First-principles data

GdNi$_4$Sn [Cmmm] by PET-OMat-S (machine-learned potential) → volume per atom 15.4 Å³/atom
LiAgB2Te4 [I-4] by DFT-HSE06 → volume per atom 23.6 Å³/atom
MgZrZn [P4/nmm], +1.2% (001) biaxial strain by DFT-r2SCAN → volume per atom 19.7 Å³/atom
BaSr$_2$SiO$_5$ [Fmmm] by SevenNet-0+D3(BJ) (machine-learned potential) → volume per atom 15.3 Å³/atom
Ca$_2$NI [P6$_3$/mmc] by DFT-r2SCAN → volume per atom 22.7 Å³/atom
Ta$_2$NbCN$_2$ [Pm] by DFT-r2SCAN → volume per atom 11.7 Å³/atom
Cu$_3$CdZn$_2$O$_6$ [P3m1] by DFT-PBEsol (remark: doubtful) → volume per atom 12.0 Å³/atom
Sc$_4$CS$_3$ [I4/mmm] by PET-OMAD-S (machine-learned potential) → volume per atom 16.0 Å³/atom